Calculated properties

When ordered Mg₀.₅Zn₀.₅S₀.₅Se₀.₅ (Pmm2, no. 25) (under 1 GPa pressure) is calculated with r²SCAN, the longest Se–neighbour distance in the first coordination sphere is 2.527 angstrom and the volume change is -1.544 %.
We ran HSE on Ag₃CuSe₆Si₂ (P1, no. 1) (under 1 GPa pressure) and found that its longest Se–neighbour distance in the first coordination sphere is 2.707 angstrom and its volume change is -1.873 %.